Calculated properties

Within RPBE//rev-vdW-DF2, the reaction Rh(CH2CHCH2)(CO)2* + O* → Rh(CH2CHCH)(CO)2* + OH* on Rh(100) (remark: this method puts whole depositions too far uphill) is found to have a reaction energy (each species adsorbed separately) of -0.30 eV.